Computed values

| crystal | space group | case | theory | remark | result |
|---|---|---|---|---|---|
| H-terminated Ge(110) surface, one H atop each top Ge atom, after Br substitution of 0.7 H nm⁻² | - | reaction H(surface) + HBr(g) → Br(surface) + H2(g), 1.36 nm² supercell | r2SCAN+rVV10 | this method missed its lab check on metals | mean ΔE_rxn from zero up to this coverage -0.91 eV |
| the gas-phase oxidative addition MoBr4 + CH4 → MoH(CH3)Br4 | - | - | transition-state theory with Eckart tunneling on PBE0-D3(BJ)//ωB97X-D3(BJ) | the same calculation in ωB97M-V missed its lab check on rates; needs a change of spin, so may be far slower; may be far slower at low pressure | log10 k (k in cm³ molecule⁻¹ s⁻¹, 100 °C, singlet path, high-pressure limit) -42.3; log10 k (k in cm³ molecule⁻¹ s⁻¹, 200 °C, singlet path, high-pressure limit) -36.0; log10 k (k in cm³ molecule⁻¹ s⁻¹, 300 °C, singlet path, high-pressure limit) -31.9; log10 k (k in cm³ molecule⁻¹ s⁻¹, 400 °C, singlet path, high-pressure limit) -28.9 |
| the gas-phase oxidative addition Rh(C2H4)2(acac) + H2S → RhH(C2H4)2(acac)(SH) | - | acac: acetylacetonate | r2SCAN-D4//ωB97X-D3(BJ) | the same calculation in ωB97M-V missed its lab check on transition metals' reaction enthalpies | enthalpy of reaction at 298 K 5.2 kJ/mol |
| monoclinic HfO2 | - | fluorine-tin pair (F_O–Sn_Hf), S = 1/2 center of charge 0 and roughly C1 symmetry, on the O site coordinated by 3 Hf at 2.08 Å on average | PBEsol on HSE06 geometries | this charge is never the stable one | summed spin population Σρ(F) 0.05 electrons; summed spin population Σρ(Hf) 0.09 electrons; summed spin population Σρ(O) 0.49 electrons; summed spin population Σρ(Sn) 0.37 electrons |
| TiO2 (anatase, (101) surface, no adsorbates) | - | ordered monolayer of the sulfonic acid C10H5F17O3S (R-SO3H → RSO3* + H*, R = 1H,1H,2H,2H-perfluorodecyl, H* on a surface anion), Γ = 2.58 molecules nm⁻², 1/cell | rev-vdW-DF2 | - | number of gauche defects in the tails 0 per cell; average number of bonds to the surface 2 per molecule; mean molecule–substrate oxygen–titanium bond distance 2.11 Å |
| HCO(ads) on Ir(211) precovered with cyclopentadienyl (Cp) groups at 1.6 per nm² | - | supercell area of 1.82 nm² | r2SCAN+rVV10//rev-vdW-DF2 | the same calculation in rev-vdW-DF2 missed its lab check on clean surfaces | formation energy E_f with respect to gaseous CH4, H2O and H2 0.75 eV |
| alpha-Al2O3 | R-3c | Si on Al's site, net spin 1 μB at charge -2 and 0 μB at charge -3 | DD-r2SCAN | one vibration describes it poorly; such barriers missed their lab check, and real ones can be far lower | classical activation energy for electron capture at charge -2, from the CC diagram 0.21 eV; electron capture barrier from Marcus theory (initial charge state -2) 0.15 eV |
| SiH2CH3 adsorbed on the PF3-precovered Si-terminated Mo3Si(110) surface (3.7 PF3/nm²) | - | supercell area of 1.35 nm² | rev-vdW-DF2 | this method missed its lab check on clean surfaces; the layer rearranges into a higher form than its reference, and a lower one may exist | formation energy E_f with respect to gaseous CH4, SiH4 and H2 -0.64 eV; change in adsorption energy relative to the clean surface (positive = weaker binding) 0.44 eV |
| a shorted capacitor of polar (Pca21) ZrO2 (001) between Mo(110) electrodes | - | 8 cation planes thick, bcc Mo strained to fit the film, abrupt single-domain model, polarization counted from cubic fluorite, with 1/2 O removed and 1/2 N added for each outermost cation at its top interface, polarized away from the top interface | r2SCAN+rVV10 | not checked against measurements; includes any change in the interface's reconstruction | energy change from the stoichiometric interface (relative to O2 and N2 at 0 K, uncorrected) 2.22 eV per O replaced |
| Ti2AlC | P63/mmc, No. 194 | Mn+1AXn (MAX) phase, pulled along [2-1-10], remaining stress components fully relaxed | DFT (r2SCAN) | - | shortest interatomic distance d(Al–Al) at the highest stress for pairs that were neighbours before straining 3.13 Å; d_max(Al–Al) at peak stress over the neighbour pairs of the undeformed lattice 3.67 Å; min. Ti-C distance at max. stress (neighbors defined at zero strain) 2.03 Å; maximum Ti–C bond length at peak stress (bonds as defined in the unstrained crystal) 2.30 Å; min. Ti-Al distance at max. stress (neighbors defined at zero strain) 2.92 Å; maximum Ti–Al bond length at peak stress (bonds as defined in the unstrained crystal) 2.93 Å |
| BN | - | lattice N atom given an initial recoil energy, h-BN structure, bonded to 3 B, 192-atom cell, 0 K, r2SCAN+rVV10 lattice parameters, PKA direction [0.16 -1 0.84 0.47] in four-index notation, 60° off-bond, 1.0 Å impact parameter on the N atom 4.2 Å ahead, individual trajectory, recoil energy 24.8 eV | r2SCAN molecular dynamics | - | final number of boron vacancies (V_B) 0.00; final number of nitrogen vacancies (V_N) 1; total number of atoms left in interstitial, off-lattice or antisite positions 2; number of replacement atoms (excluding antisites) 0.00; final displacement of the primary knock-on atom 3.8 Å |
| ligand redistribution ReF6(g) + SiCl4(g) → ReClF5(g) + SiCl3F(g) | - | - | ωB97X-D3(BJ) | - | change in entropy from reactants to products at 298 K and 1 bar 20.2 J/(mol K); zero-point energy correction to the reaction enthalpy 2.3 kJ/mol |